[HSE06 ΔSCF on r2SCAN geometries] a-In-Zn-O (cation ratio In:Zn = 5:1), In atom (with a share of the trapped electrons; neighbours O at 2.07, 2.26 and 2.28 Å; nearest metal In at 2.93 Å; 2.61 Å from the defect) at interstitial H (charge -1; as a hydroxyl; nearest metals In at 2.6 Å, In at 2.6 Å, In at 2.7 Å, Zn at 2.9 Å and In at 2.9 Å) (remark: not checked against measurements; a learned potential made the glass; it may ionize in a larger cell; metals trap two of the electrons, and in HSE06 such forms are almost never as stable as charge +1; includes a lasting rearrangement of the glass; without the cell's charged background, about 0.2 eV higher per unit of positive charge): ΔBE(In 3d) relative to the In mean in the defect-free film = -0.15 eV